First-principles data

formula; system; functional; remark; vertical position of Cl above the clean surface's outermost atoms [Å]; distance between Cl and the closest Ru atom [Å]; distance between Cl and the closest Al atom [Å]; partial charge on Cl from Bader analysis [e]
Cl penetration TS at RuAl(100) (Al-terminated); 1.4 Cl atoms per nm², between the lowest-energy surface and subsurface (depth ≤ 2.15 Å) sites; rev-vdW-DF2; the saddle leads to a state with a displaced host atom; -0.65; 2.29; 2.61; -0.71